Simulation summary

At the DFT-LDA level, Be2SnSiP4(100) surface in I-4 (7.8 Å film) (remark: doubtful: it includes the strain energy of another functional's geometry) shows a surface energy of 1.4 J/m². According to HSE, a (110)-oriented film of MgY2Ag (about 10 Å thick, with Au for the outermost Ag) has a density of states within about 0.2 eV of the Fermi level of 0.776 states/eV per atom.